In3Al2N5 (space group Cmc2_1, orthorhombic); r2SCAN; formation energy -0.69 eV/atom
Ga2SbAs3 (space group P-3m1, trigonal); r²SCAN+rVV10; formation energy -0.03 eV/atom
Ti2Si5 (space group P-4m2, tetragonal); r2SCAN; formation energy -0.29 eV/atom
LaNbS4 (space group C2/c, monoclinic); r²SCAN+rVV10; formation energy -1.62 eV/atom
Pb9Ti5O28 (space group Cmmm, orthorhombic); r²SCAN+U+rVV10; formation energy -1.83 eV/atom
SnNb2O7 (space group Cc); r²SCAN+rVV10; formation energy -2.53 eV/atom
KCaBi (space group P4/nmm, tetragonal); r²SCAN+rVV10; formation energy -0.87 eV/atom
MnGeO4 (space group P2/c, monoclinic); r2SCAN; formation energy -1.88 eV/atom
LuMn4Si3N (space group Cmcm); r2SCAN; formation energy -0.58 eV/atom
VPd2Cu (space group Pmmm, orthorhombic); r2SCAN; formation energy -0.23 eV/atom
TbTiVN4 (space group P4_122, tetragonal); r2SCAN; formation energy -1.26 eV/atom
La2Th3 (space group I4/mmm); r²SCAN+rVV10; formation energy 0.01 eV/atom
ZrNb2O5 (space group P-1), no spin; r2SCAN; formation energy -2.94 eV/atom
Tl2W2O7 (space group P-1, triclinic); r2SCAN; formation energy -1.97 eV/atom
Na3Mg3Zr7NbN14 (space group R3, rhombohedral); PBEsol; formation energy -1.35 eV/atom
SrZnSb3 (space group P2_1/m, monoclinic); r2SCAN; formation energy -0.48 eV/atom
MoMnRu6 (space group P-6m2); r²SCAN+rVV10; formation energy -0.01 eV/atom
NaSr4LaTi4V2N12 (space group P4mm, tetragonal); PBEsol; formation energy -1.33 eV/atom
Zn2Al2PN5 (space group P2_1, monoclinic); r²SCAN+rVV10; formation energy -1.05 eV/atom
NiPtS2 (space group P4_2/m, tetragonal); r²SCAN+rVV10; formation energy -0.48 eV/atom
Ge3O5 (space group Pmmn, orthorhombic); r2SCAN; formation energy -1.53 eV/atom
K2Ba2Fe3Ru5As4P4 (space group Cmm2, orthorhombic), NM calculation; r2SCAN; formation energy -0.64 eV/atom
Ba2NiAlN3 (space group Pmc2_1, orthorhombic); r2SCAN; formation energy -0.81 eV/atom
SrLaCuN2 (space group P4mm, tetragonal); r2SCAN; formation energy -0.93 eV/atom